Calculated properties

* SrZnSn in P6$_{3}$/mmc: DFT-PBEsol K$_{0}$ 42 GPa
* KScCdF$_{6}$ in P312: DFT-PBEsol K$_{0}$ 28 GPa